Computed values

Q: What does r2SCAN molecular dynamics give for the recoil ejection of WO from the surface of W(110), with half a layer of O in threefold hollows (2×1) (kick along the outward normal to the group WO as a whole with ligands that it shared with its neighbours, which has 10 W-W and 2 O-W bonds to the surface and whose W lies 1.20 Å below the highest atom, 1.13 nm² cell at 0 K, one trajectory after a recoil of 10.74 eV, the departing fragment being the kicked atoms with any ligands that hung on them, less any that have broken away)?
A: The kinetic energy of the departing fragment along the normal (at 202.41 fs) is 0.72 eV, the kinetic energy of the departing fragment along the normal (at 268.41 fs) is 0.54 eV and the kinetic energy of the departing fragment along the normal (at 349.4 fs) is 0.33 eV.